1. β-Si3N4(0001) surface terminated with 6.0 NH2 and 6.0 NH per nm², band of the symmetric N-H stretch of hydrogen-bonded NH2 bonded to Hf and Si (one mode per cell) at the reacting site after the step N-H* + HfCl4 → N-HfCl3* + HCl, in-plane cell area of 1.5 nm²: PBEsol (remark: not checked against measurements; the product may have lower forms; rough, from few k-points) total in-plane IR intensity per cell (both components added) 190 km/mol
2. Si(001)-2×1 with adsorbed H on all spectator sites, band of the bend of GeH bonded to Ge and two Si (2 modes per cell) at the reacting site after the step Ge2H6(g) → Ge2H5* + H* (at the two atoms of one dimer (bare Ge and bare Ge)), in-plane cell area of 2.4 nm²: rev-vdW-DF2 (remark: not checked against measurements; the product may have lower forms) infrared intensity per cell for polarization perpendicular to the surface 0.8 km/mol
3. pristine Ir(111), band of the Zn-C stretch of CH2 bonded to C and Zn (one mode per cell) at the reacting site before the step ZnEt* → Zn* + Et* (earlier: ZnEt2 dissociates at its bond to Et), in-plane cell area of 1.0 nm²: r2SCAN+rVV10 (remark: not checked against measurements; noisy force constants) infrared intensity per cell for polarization perpendicular to the surface 3.1 km/mol
4. low-cristobalite SiO2(101) (single-silanol coverage: 4.9 nm⁻²), band of the torsion of OH bonded to Si (mixed with the bend of OH bonded to Si; the higher in wavenumber of 2 such; one mode per cell) at the reacting site after the step Hf-O-H* + SiH(NMe2)3 → Hf-O-SiH(NMe2)2* + HNMe2 (earlier: HfCl4 binds at O-H and loses Cl as HCl, then H2O replaces the grafted group's Cl with OH, releasing HCl (three times)), in-plane cell area of 1.6 nm²: PBEsol (remark: not checked against measurements; the product may have lower forms; rough, from few k-points) total in-plane IR intensity per cell (both components added) 240 km/mol
5. pristine W(110), band of the C-H stretch of CH bonded to two C and two W (mixed with the C-H stretch of CH bonded to two C and W; one mode per cell) at the reacting site after the step aniline → NHPh* + H* (aniline dissociates at a bond to H), in-plane cell area of 1.1 nm²: rev-vdW-DF2 (remark: not checked against measurements; the product may have lower forms) infrared intensity per cell for polarization perpendicular to the surface 0.1 km/mol
6. amorphous InGaZnO4 surface with 6.9 OH groups per nm², band of the O-H stretch of hydrogen-bonded OH bonded to two Zn (one mode per cell) at the reacting site after the step O-H* + O-WF5* → (O)2WF4* + HF (earlier: WF6 binds at O-H and loses F as HF), in-plane cell area of 1.2 nm²: r2SCAN+rVV10 (remark: not checked against measurements; one small patch, and a learned potential made the glass; the product may have lower forms) infrared intensity per cell for polarization perpendicular to the surface 100 km/mol
7. hydroxylated α-Al2O3(0001) (15.3 bridging OH/nm²), band of the bend of OH bonded to two Al (the lower in wavenumber of 2 such; 2 modes per cell) at the reacting site before the step O-H* + RuCp2 → O-Ru(C5H5)* + CpH, in-plane cell area of 1.4 nm²: PBEsol (remark: not checked against measurements; less sure, as it couples to atoms that were held; rough, from few k-points) total in-plane IR intensity per cell (both components added) 680 km/mol
8. zinc-blende ZnS(110), with one H2S for each top Zn, a third of them split into SH and H, band of the antisymmetric C-H stretch of CH3 bonded to Si (6 modes per cell) at the reacting site after the step S-H* + SiMe3(NMe2) → S-SiMe3* + HNMe2, 1.2 nm² cell: PBEsol (remark: not checked against measurements; the product may have lower forms; rough, from few k-points) total in-plane IR intensity per cell (both components added) 5.0 km/mol